three-coordinated O vacancy next to the La dopant in the polar phase of HfO2 (Δμ(O) = −3 eV) / r2SCAN (Freysoldt) / thermal trap depth of the first electron 1.78 eV / E_relax for the first trapped electron 0.984 eV / binding energy E_b 1.89 eV